oxygen vacancy with incorporated hydrogen near the interface between amorphous Al2O3 and the amorphous InGaZnO4 beneath it, within non-crystalline Al2O3, 0.4 Å from interface no. 2 | DFT-HSE06 (remark: one site in one model; one charge is only metastable; the passivant doesn't stay bonded at the defect; includes a wider rearrangement of the stack; an unsure charge correction; this method missed its lab check) | trap energy ET − EV for the +3/+2 transition, with respect to the a-InGaZnO4 valence band: 4.23 eV | trap energy ET − EV for the +3/+1 transition, with respect to the a-InGaZnO4 valence band: 3.21 eV
V_O defect in the interface region of a-SiO2 on a-InGaZnO4, within non-crystalline InGaZnO4, 0.8 Å from interface no. 1 | DFT-r2SCAN (remark: one site in one model; one charge is only metastable; a lower structure may be missing; the same calculation in HSE06 missed its lab check) | trap energy ET − EV for the +2/+1 transition, with respect to the a-InGaZnO4 valence band: 2.67 eV